migration of Mo along a Σ3 [1-10](111) symmetric tilt grain boundary in fcc-Ir
functional: RPBE
remark: the same calculation in r2SCAN missed its lab check
sum of migration energy along [1-10] and any defect formation energy: 3.65 eV
sum of migration energy along [11-2] and any defect formation energy: 3.65 eV
activation energy in the easiest direction minus the bulk value: -0.73 eV
effective boundary activation energy with segregation, Q_gb + E_seg, minus the bulk activation energy (lowest-Q direction): -0.80 eV

Cu diffusion along the coincidence interface of Rh(111) with Ti-terminated TiN(111), matched at 16:13 surface cells, rotated by 13.9°, TiN strained by -0.4% and -0.4%
functional: RPBE
remark: the same calculation in r2SCAN missed its lab check; an idealized interface; metastable, as the host can rebuild around the defect
sum of migration energy along [-101] and any defect formation energy: 3.05 eV
sum of migration energy along [1-21] and any defect formation energy: 3.05 eV
activation energy in the easiest direction minus the bulk value: -0.16 eV
effective boundary activation energy with segregation, Q_gb + E_seg, minus the bulk activation energy (lowest-Q direction): -0.34 eV

O diffusion along the metastable form of the coincidence interface of Mo(110) with two sheets of graphene, matched at 16:22 surface cells, rotated by 6.2°, graphene strained by -0.1% and -2.6%
functional: r²SCAN+rVV10
remark: the same calculation in r2SCAN missed its lab check; an idealized interface; some host atoms leave their sites in the lowest form; the clean interface may be only metastable
sum of migration energy along [-111] and any defect formation energy: 1.83 eV
sum of migration energy along [1-12] and any defect formation energy: 1.83 eV

W diffusion along the coincidence interface of Ru(0001) with bcc Ta(110), matched at 6:5 surface cells, rotated by 19.5°, Ta strained by 0.2% and -1.8%
functional: RPBE
remark: the same calculation in r2SCAN missed its lab check; an idealized interface; metastable, as the host can rebuild around the defect
sum of migration energy along [2-1-10] and any defect formation energy: 3.80 eV
sum of migration energy along [01-10] and any defect formation energy: 3.97 eV
activation energy in the easiest direction minus the bulk value: -1.11 eV
effective boundary activation energy with segregation, Q_gb + E_seg, minus the bulk activation energy (lowest-Q direction): -1.20 eV

H diffusion along the coincidence interface of Ru(0001) with Al-terminated α-Al2O3(0001), matched at 3:1 surface cells, rotated by 30°, Al2O3 strained by -1.6% and -1.6%
functional: RPBE
remark: the same calculation in r2SCAN missed its lab check; an idealized interface; some host atoms leave their sites in the lowest form; the cell's two interfaces act on each other across the thin layer
sum of migration energy along [2-1-10] and any defect formation energy: 0.43 eV
sum of migration energy along [01-10] and any defect formation energy: 0.43 eV

Ca interface diffusion at the Rh(111) ∥ α-Al2O3(0001) CSL interface (Al-terminated), matched at 3:1 surface cells, rotated by 30°, Al2O3 strained by -2.2% and -2.2%
functional: DFT (r2SCAN)
remark: this method missed its lab check; an idealized interface; the cell's two interfaces act on each other across the thin layer
sum of migration energy along [-101] and any defect formation energy: 2.32 eV
sum of migration energy along [1-21] and any defect formation energy: 2.32 eV
activation energy in the easiest direction minus the bulk value: -0.84 eV
effective boundary activation energy with segregation, Q_gb + E_seg, minus the bulk activation energy (lowest-Q direction): -3.01 eV

P diffusing along the Cu(111)/TiN(111) CSL interface (N termination), matched at 4:3 surface cells, rotated by 30°, TiN strained by -2.4% and -2.4%
functional: DFT (r2SCAN)
remark: this method missed its lab check; an idealized interface
sum of migration energy along [-101] and any defect formation energy: 1.59 eV
sum of migration energy along [1-21] and any defect formation energy: 1.59 eV
activation energy in the easiest direction minus the bulk value: 0.09 eV
effective boundary activation energy with segregation, Q_gb + E_seg, minus the bulk activation energy (lowest-Q direction): -0.13 eV

Si diffusing along the Ir(111)/TiN(111) CSL interface (N termination), matched at 16:13 surface cells, rotated by 13.9°, TiN strained by 0.8% and 0.8%
functional: RPBE
remark: the same calculation in r2SCAN missed its lab check; an idealized interface
sum of migration energy along [-101] and any defect formation energy: 1.72 eV
sum of migration energy along [1-21] and any defect formation energy: 1.72 eV
activation energy in the easiest direction minus the bulk value: -1.27 eV
effective boundary activation energy with segregation, Q_gb + E_seg, minus the bulk activation energy (lowest-Q direction): -2.64 eV

grain-boundary diffusion of W along the (11-21)[1-100] symmetric tilt boundary of hcp Ru
functional: DFT (PBEsol)
remark: the same calculation in r2SCAN missed its lab check
sum of migration energy along [1-100] and any defect formation energy: 3.50 eV
sum of migration energy along [11-2-6] and any defect formation energy: 3.50 eV
activation energy in the easiest direction minus the bulk value: -2.05 eV
effective boundary activation energy with segregation, Q_gb + E_seg, minus the bulk activation energy (lowest-Q direction): -2.23 eV

silver diffusion in the Rh lattice
functional: DFT (PBEsol)
remark: the same calculation in r2SCAN missed its lab check
total activation energy for diffusion: 3.82 eV

Pd diffusion along the coincidence interface of Ir(111) with O-terminated α-quartz SiO2(0001), matched at 13:4 surface cells, rotated by 13.9°, SiO2 strained by -0.4% and -0.4%
functional: RPBE
remark: the same calculation in r2SCAN missed its lab check; an idealized interface
sum of migration energy along [-101] and any defect formation energy: 2.39 eV
sum of migration energy along [1-21] and any defect formation energy: 2.39 eV
activation energy in the easiest direction minus the bulk value: -1.53 eV
effective boundary activation energy with segregation, Q_gb + E_seg, minus the bulk activation energy (lowest-Q direction): -2.49 eV

in-plane Ru diffusion in the Σ5 (310)/[001] symmetric tilt GB of BCC Mo
functional: DFT (PBEsol)
remark: the same calculation in r2SCAN missed its lab check
sum of migration energy along [001] and any defect formation energy: 2.31 eV
sum of migration energy along [1-30] and any defect formation energy: 2.31 eV
activation energy in the easiest direction minus the bulk value: -1.45 eV
effective boundary activation energy with segregation, Q_gb + E_seg, minus the bulk activation energy (lowest-Q direction): -2.11 eV

interface diffusion of Ti along the Cu(111)‖3C-SiC(111) coincidence interface (Si-terminated 3C-SiC), matched at 13:9 surface cells, rotated by 13.9°, SiC strained by -1.4% and -1.4%
functional: DFT (r2SCAN)
remark: this method missed its lab check; an idealized interface
sum of migration energy along [-101] and any defect formation energy: 2.27 eV
sum of migration energy along [1-21] and any defect formation energy: 2.27 eV
activation energy in the easiest direction minus the bulk value: 0.40 eV
effective boundary activation energy with segregation, Q_gb + E_seg, minus the bulk activation energy (lowest-Q direction): -0.55 eV

Ti diffusion along the coincidence interface of Ru(0001) with Ti-terminated TiN(111), matched at 16:13 surface cells, rotated by 13.9°, TiN strained by 0.3% and 0.3%
functional: RPBE
remark: the same calculation in r2SCAN missed its lab check; an idealized interface
sum of migration energy along [2-1-10] and any defect formation energy: 3.84 eV
sum of migration energy along [01-10] and any defect formation energy: 3.84 eV
activation energy in the easiest direction minus the bulk value: -0.89 eV
effective boundary activation energy with segregation, Q_gb + E_seg, minus the bulk activation energy (lowest-Q direction): -1.07 eV

Ti diffusion along the coincidence interface of Cu(111) with two sheets of graphene, matched at 12:13 surface cells, rotated by 16.1°, graphene strained by -1.5% and -1.5%
functional: r²SCAN+rVV10
remark: the same calculation in r2SCAN missed its lab check; an idealized interface
sum of migration energy along [-101] and any defect formation energy: 1.30 eV
sum of migration energy along [1-21] and any defect formation energy: 1.30 eV
activation energy in the easiest direction minus the bulk value: -0.67 eV
effective boundary activation energy with segregation, Q_gb + E_seg, minus the bulk activation energy (lowest-Q direction): -0.77 eV

migration of Pt along a Σ3 [1-10](111) symmetric tilt grain boundary in fcc-Cu
functional: RPBE
remark: the same calculation in r2SCAN missed its lab check
sum of migration energy along [1-10] and any defect formation energy: 1.99 eV
sum of migration energy along [11-2] and any defect formation energy: 1.99 eV
activation energy in the easiest direction minus the bulk value: -0.06 eV
effective boundary activation energy with segregation, Q_gb + E_seg, minus the bulk activation energy (lowest-Q direction): -0.06 eV

Ta self-diffusion along the Σ5 (210)[001] symmetric tilt grain boundary in bcc Ta
functional: RPBE
remark: the same calculation in r2SCAN missed its lab check
sum of migration energy along [001] and any defect formation energy: 2.25 eV
sum of migration energy along [1-20] and any defect formation energy: 1.82 eV
activation energy in the easiest direction minus the bulk value: -1.76 eV

sulfur diffusion along the Σ5 (310)[001] symmetric tilt grain boundary in fcc gold
functional: RPBE
remark: the same calculation in r2SCAN missed its lab check; may depend on the cell's width
sum of migration energy along [1-30] and any defect formation energy: 0.59 eV
activation energy in the easiest direction minus the bulk value: -0.04 eV
effective boundary activation energy with segregation, Q_gb + E_seg, minus the bulk activation energy (lowest-Q direction): -0.77 eV

Ag self-diffusion in bulk fcc Ag
functional: DFT (PBEsol)
remark: the same calculation in r2SCAN missed its lab check
total activation energy for diffusion: 1.72 eV

Sn diffusion along the coincidence interface of Cu(111) with Ti(0001), matched at 4:3 surface cells, rotated by 30°, Ti strained by -0.6% and -0.6%
functional: DFT (r2SCAN)
remark: this method missed its lab check; an idealized interface; may depend on the cell's width
sum of migration energy along [-101] and any defect formation energy: 1.13 eV
sum of migration energy along [1-21] and any defect formation energy: 1.13 eV
activation energy in the easiest direction minus the bulk value: -0.55 eV
effective boundary activation energy with segregation, Q_gb + E_seg, minus the bulk activation energy (lowest-Q direction): -0.80 eV

migration of H along a Σ3 [1-10](112) symmetric tilt grain boundary in fcc-Al
functional: RPBE
remark: the same calculation in r2SCAN missed its lab check
sum of migration energy along [1-10] and any defect formation energy: 0.09 eV
sum of migration energy along [11-1] and any defect formation energy: 0.26 eV
activation energy in the easiest direction minus the bulk value: -0.09 eV
effective boundary activation energy with segregation, Q_gb + E_seg, minus the bulk activation energy (lowest-Q direction): -0.34 eV

N diffusion along the coincidence interface of Mo(110) with N-terminated wurtzite AlN(000-1), matched at 6:5 surface cells, rotated by 19.5°, AlN strained by 1.4% and -0.6%
functional: DFT (r2SCAN)
remark: this method missed its lab check; an idealized interface
sum of migration energy along [-111] and any defect formation energy: 1.92 eV
sum of migration energy along [1-12] and any defect formation energy: 1.94 eV
activation energy in the easiest direction minus the bulk value: 1.13 eV
effective boundary activation energy with segregation, Q_gb + E_seg, minus the bulk activation energy (lowest-Q direction): -0.50 eV

H diffusion along the coincidence interface of Cu(111) with Ta-terminated trigonal Ta2N(0001), matched at 13:9 surface cells, rotated by 13.9°, Ta2N strained by -1.2% and -1.2%
functional: DFT (PBEsol)
remark: the same calculation in r2SCAN missed its lab check; an idealized interface
sum of migration energy along [-101] and any defect formation energy: 0.51 eV
sum of migration energy along [1-21] and any defect formation energy: 0.51 eV
activation energy in the easiest direction minus the bulk value: 0.10 eV
effective boundary activation energy with segregation, Q_gb + E_seg, minus the bulk activation energy (lowest-Q direction): -0.35 eV

fluorine diffusion along the CSL heterointerface of W(110) and N-terminated TiN(111), matched at 14:13 surface cells, rotated by 0.8°, TiN strained by 0.8% and -2.2%
functional: DFT (PBEsol)
remark: the same calculation in r2SCAN missed its lab check; an idealized interface; metastable, as the host can rebuild around the defect
sum of migration energy along [-111] and any defect formation energy: 2.93 eV
sum of migration energy along [1-12] and any defect formation energy: 2.93 eV
activation energy in the easiest direction minus the bulk value: 1.89 eV
effective boundary activation energy with segregation, Q_gb + E_seg, minus the bulk activation energy (lowest-Q direction): -1.34 eV

C diffusion along the coincidence interface of Rh(111) with Ta-terminated WC-type TaN(0001), matched at 16:13 surface cells, rotated by 13.9°, TaN strained by 1.5% and 1.5%
functional: DFT (r2SCAN)
remark: this method missed its lab check; an idealized interface; metastable, as the host can rebuild around the defect
sum of migration energy along [-101] and any defect formation energy: 2.12 eV
sum of migration energy along [1-21] and any defect formation energy: 2.12 eV
activation energy in the easiest direction minus the bulk value: 0.50 eV
effective boundary activation energy with segregation, Q_gb + E_seg, minus the bulk activation energy (lowest-Q direction): -0.27 eV

tin interfacial diffusion at the coincidence-lattice interface of Cu(111) against O-terminated SiO2 α-quartz (0001), matched at 4:1 surface cells, rotated by 0°, SiO2 strained by 2.8% and 2.8%
functional: DFT (r2SCAN)
remark: this method missed its lab check; an idealized interface
sum of migration energy along [-101] and any defect formation energy: 1.51 eV
sum of migration energy along [1-21] and any defect formation energy: 1.51 eV
activation energy in the easiest direction minus the bulk value: -0.17 eV
effective boundary activation energy with segregation, Q_gb + E_seg, minus the bulk activation energy (lowest-Q direction): -0.87 eV